Computed values

TiN(100) (clean surface), reaction [C2H5O]* + Mo(cht)(CO)3 → [C2H5O]Mo(cht)(CO)2* + CO (Mo(cht)(CO)3 = tricarbonyl(cycloheptatriene)molybdenum) at a full inhibitor layer of ethanol (bound by EtOH → C2H5O* + ½ H2; 6.7 per nm²), 1.78 nm² surface unit cell; rev-vdW-DF2//r²SCAN+rVV10 (remark: not checked against measurements; from a constrained structure, not a true saddle; its electronic state is in doubt); E$_{TS}$ − E$_{IS}$, with the adsorbed state as initial state (IS) 5.04 eV
clean W(110) surface, reaction [C5H8N]* + Hf(NMe2)4 → NMe2* + [C5H8N]Hf(NMe2)3* (Hf(NMe2)4 = tetrakis(dimethylamido)hafnium) at a full inhibitor layer of pentanenitrile (bound by BuCN → C5H8N* + ½ H2; 2.7 per nm²), 1.48 nm² surface unit cell; optB88-vdW//r²SCAN+rVV10 (remark: not checked against measurements; the top may be a constrained point on the way into the layer); apparent activation energy relative to the separated reactants 0.64 eV; E$_{TS}$ − E$_{IS}$, with the adsorbed state as initial state (IS) 1.72 eV
clean Ru(0001) surface, reaction MoCl5 → MoCl4* + Cl* at a full inhibitor layer of butylphosphonic acid (bound by BuPO3H2 → PC4H10O3* + ½ H2; 5.7 per nm²), less one molecule per cell,, lateral cell area 1.57 nm², under 10 Pa of gas; transition-state theory on r²SCAN+rVV10 (remark: not checked against measurements; an inhibitor lifts off the surface, over an unknown barrier; each molecule is taken to wait as the bound ion; from a constrained structure, not a true saddle; includes a rearrangement of the surface; other bonds change too; the adsorbed precursor is ionized, so this holds only at about one per cell; the inhibitors move aside, over an unknown barrier; the reference layer relaxed to a lower form; the top may be a constrained point on the way into the layer; with estimated vibrations); log10 of the prefactor of the reaction from the adsorbed state in s⁻¹ at 400 °C 11.8
amorphous MoO$_3$ with an OH density of 4.1 nm⁻², as a model of native Mo oxide, reaction O-H* + Ru(tmm)(CO)3 → O-Ru(CO)3(tmm·H)* (Ru(tmm)(CO)3 = tricarbonyl(trimethylenemethane)ruthenium) at a full inhibitor layer of pyridine (bound by pyridine → C5H4N* + H*; 2.0 per nm²), 1.46 nm² surface unit cell; optB88-vdW//r²SCAN+rVV10 (remark: not checked against measurements; a structure isn't fully relaxed; its electronic state is in doubt; one patch of a glass that a learned potential made); reaction energy to the adsorbed products, relative to the separated reactants -1.09 eV
clean Mo(110) surface, reaction [C6H6N]* + Si(OH)(OtBu)3 → OH* + [C6H6N]Si(OtBu)3* (Si(OH)(OtBu)3 = tris(tert-butoxy)(hydroxy)silane) at a full inhibitor layer of aniline (bound by aniline → C6H6N* + ½ H2; 2.6 per nm²), lateral cell area 1.54 nm², under 10 Pa of gas; transition-state theory on r²SCAN+rVV10 (remark: not checked against measurements; with estimated vibrations); activation energy for reaction out of the adsorbed state from the Arrhenius equation at 250 °C 2.41 eV; log10 of the prefactor of the reaction from the adsorbed state in s⁻¹ at 250 °C 12.2; log10 k$_{fwd}$ (k$_{fwd}$ in s⁻¹, adsorbed reactant) at 250 °C -11.0; lg(k$_{rev}$/s⁻¹), T = 250 °C -0.3; log10 of the site-normalized forward reaction rate in s⁻¹ at 250 °C, treating the reaction as irreversible -18.0
a-Al$_2$O$_3$ with an OH site density of 7.2 sites/nm², bis(acetylacetonato)dioxomolybdenum adsorbed on a full inhibitor layer of acetic acid (bound by AcOH + OH* → C2H3O2* + H2O; 5.4 per nm²), lateral cell area 1.11 nm², under 10 Pa of gas; transition-state theory on optB88-vdW//r²SCAN+rVV10 (remark: not checked against measurements; crowded by its periodic images; one patch of a glass that a learned potential made; the reference layer relaxed to a lower form; the slab has a lower form; with estimated vibrations); log10 of the equilibrium fractional coverage by the intact molecule at 250 °C, ignoring reactions -4.0
CoSi$_2$(111) (bare, Si-Co-Si termination), reaction C4H9S* → C4H9* + S* at a full inhibitor layer of butanethiol (bound by BuSH → C4H9S* + H*; 3.6 per nm²), 1.10 nm² surface unit cell; RPBE//r²SCAN+rVV10 (remark: r2SCAN+rVV10 missed its lab check on layers' densities and losses); activation energy E$_a$ 1.36 eV
clean Pt(111) surface, reaction Hf(NMe2)4 → C8H23HfN4* + H* (by C-H scission; Hf(NMe2)4 = tetrakis(dimethylamido)hafnium) at a full inhibitor layer of butylphosphonic acid (bound by BuPO3H2 → PC4H10O3* + ½ H2; 4.8 per nm²), less one molecule per cell,, lateral cell area 1.67 nm², under 10 Pa of gas; transition-state theory on r²SCAN+rVV10 (remark: not checked against measurements; the reference layer relaxed to a lower form; with estimated vibrations); log10 of the prefactor of the reaction from the adsorbed state in s⁻¹ at 250 °C 13.1; log10 k$_{fwd}$ (k$_{fwd}$ in s⁻¹, adsorbed reactant) at 250 °C -4.7
amorphous SiO2 with 4.1 OH per nm², reaction C6H15Si* + H2 → C6H16Si + H* at a full inhibitor layer of butyl(dimethylamino)dimethylsilane (bound by SiMe2(nBu)(NMe2) + H* → SiC6H15* + C2H7N; 2.1 per nm²), 1.45 nm² cell; r²SCAN+rVV10 (remark: one patch of a glass that a learned potential made; the slab has a lower form); Si–H separation at the saddle point for the bond that forms 1.76 Å; H–O separation at the saddle point for the bond that forms 1.46 Å; interatomic H–H distance at the TS for a bond that breaks 0.86 Å; d$_{TS}$(Si–O) of the bond cleaved in the reaction 2.27 Å; lower limit on the imaginary-mode wavenumber at the TS 695 cm^-1; zero-point correction to the TS energy referenced to the separated reactants 0.14 eV
a-Si$_3$N$_4$ with an areal density of 4.3 per nm² for NH$_2$ and 4.3 per nm² for NH, tricarbonyl(trimethylenemethane)ruthenium adsorbed on a full inhibitor layer of 1,2-ethanedithiol (bound by ethanedithiol + NH2* → C2H5S2* + NH3; 3.4 per nm²), 1.16 nm² surface unit cell; transition-state theory on r²SCAN+rVV10 (remark: not checked against measurements; one patch of a glass that a learned potential made; the reference layer relaxed to a lower form; the slab has a lower form; with estimated vibrations); 150 °C rate constant for desorption as the intact molecule, as log10(k/s⁻¹) 12.6
disordered RuO$_2$ layer on Ru(0001), with 3.8 OH per nm² (a model of ruthenium's native oxide), reaction [C4H9S]* + Ru(EtCp)2 → EtCp* + [C4H9S]Ru(EtCp) (Ru(EtCp)2 = bis(ethylcyclopentadienyl)ruthenium) at a full inhibitor layer of butanethiol (bound by BuSH + OH* → C4H9S* + H2O; 3.8 per nm²), less one molecule per cell,, lateral cell area 1.57 nm², under 10 Pa of gas; transition-state theory on r²SCAN+rVV10 (remark: not checked against measurements; from a constrained structure, not a true saddle; one patch of a glass that a learned potential made; the reference layer relaxed to a lower form; with estimated vibrations); activation energy for reaction out of the adsorbed state from the Arrhenius equation at 250 °C 2.91 eV; log10 of the prefactor of the reaction from the adsorbed state in s⁻¹ at 250 °C 13.5; log10 k$_{fwd}$ (k$_{fwd}$ in s⁻¹, adsorbed reactant) at 250 °C -14.5
a-HfO$_2$ with an OH site density of 6.7 sites/nm², reaction O-H* + HfCl4 → O-HfCl3* + HCl at a full inhibitor layer of p-toluidine (bound by toluidine + OH* → C7H8N* + H2O; 4.2 per nm²), lateral cell area 1.19 nm², under 10 Pa of gas; transition-state theory on rev-vdW-DF2//r²SCAN+rVV10 (remark: not checked against measurements; an unconfirmed saddle; one patch of a glass that a learned potential made; other bonds change too; with estimated vibrations); log10 k$_{fwd}$ (k$_{fwd}$ in s⁻¹, adsorbed reactant) at 250 °C -6.9
wurtzite CoO(0001) with 5.7 bridging OH per nm² (a model of cobalt's native oxide), reaction O-H* + SiMe2(NMe2)2 → O-SiMe2(NMe2)* + HNMe2 (SiMe2(NMe2)2 = bis(dimethylamino)dimethylsilane), 1.40 nm² cell; optB88-vdW//r²SCAN+rVV10 (remark: not checked against measurements; this method nearly closes the oxide's gap); reaction energy to the adsorbed products, relative to the separated reactants -1.70 eV; overall reaction energy, separated reactants to separated products -1.21 eV; gaseous product desorption energy 0.49 eV
OH-terminated 4H-SiC(0001) (one OH per surface Si atom), reaction O-H* + Hf(NEtMe)4 → O-Hf(NEtMe)3* + HNEtMe (Hf(NEtMe)4 = tetrakis(ethylmethylamido)hafnium), lateral cell area 1.80 nm², under 10 Pa of gas; transition-state theory on HSE06-D3(BJ)//r²SCAN+rVV10 (remark: r2SCAN+rVV10 missed its lab check on sticking probabilities; on the hexagonally stacked one of this polytype's two terraces); log10 of the net turnover frequency in s⁻¹ at 150 °C, neglecting competing reactions 3.9; log10 of the net turnover frequency in s⁻¹ at 250 °C, neglecting competing reactions 2.8; log10 of the net turnover frequency in s⁻¹ at 350 °C, neglecting competing reactions 1.9; log10 of the net turnover frequency in s⁻¹ at 450 °C, neglecting competing reactions 1.2
clean Cu(100) surface, MoCl5 adsorbed on a full inhibitor layer of (dimethylamino)trimethylsilane (bound by SiMe3(NMe2) → SiC5H14N* + ½ H2; 2.0 per nm²), less one molecule per cell,, lateral cell area 1.01 nm², under 10 Pa of gas; transition-state theory on rev-vdW-DF2//r²SCAN+rVV10 (remark: not checked against measurements; with estimated vibrations); log10 of the equilibrium fractional coverage by the intact molecule at 400 °C, ignoring reactions 0.0
bare Si0.5Ge0.5(100), with buckled dimers (p(2×2)) versus amorphous SiO2 with 4.1 OH per nm², initial uptake of Si3H8 with no inhibitor, precursor partial pressure 10 Pa; transition-state theory on optB88-vdW//r²SCAN+rVV10 (no better than guessing on published processes) (remark: r2SCAN+rVV10 missed its lab check on sticking probabilities; first steps on ideal surfaces, not a film's selectivity; one patch of a glass that a learned potential made; the limits are for a further step that takes 1 s or no time; the slab has a lower form; this approach missed its lab check on selectivity); common logarithm of the uptake rate on the bare SiGe surface normalized to that on SiO$_2$ (lower limit, 500 °C) 5.8; common logarithm of the uptake rate on the bare SiGe surface normalized to that on SiO$_2$ (lower limit, 600 °C) 3.8; high end of the range of log10 uptake rate ratios for bare SiGe over SiO$_2$ at 500 °C 7.0; high end of the range of log10 uptake rate ratios for bare SiGe over SiO$_2$ at 600 °C 6.2
Si(100)-(2×1) with one Si–NH$_2$ and one Si–H per dimer and all Si–NH$_2$ sites along the same edge of the row, reaction N-H* + Ru(tmm)(CO)3 → N-Ru(CO)3(tmm·H)* (Ru(tmm)(CO)3 = tricarbonyl(trimethylenemethane)ruthenium), 1.18 nm² surface unit cell; rev-vdW-DF2//r²SCAN+rVV10 (remark: r2SCAN+rVV10 missed its lab check on barriers; the saddle may be that of another motion); E$_{TS}$ − E$_{IS}$, with the adsorbed state as initial state (IS) 1.07 eV; apparent activation energy relative to the separated reactants 0.61 eV
clean C54-TiSi$_2$(001), dimethylbis(methylcyclopentadienyl)hafnium adsorbed, lateral cell area 1.57 nm², under 10 Pa of gas; transition-state theory on rev-vdW-DF2//r²SCAN+rVV10 (remark: not checked against measurements; includes a rearrangement of the surface; the slab has a lower form); log10 of the equilibrium fractional coverage by the intact molecule at 250 °C, ignoring reactions -0.5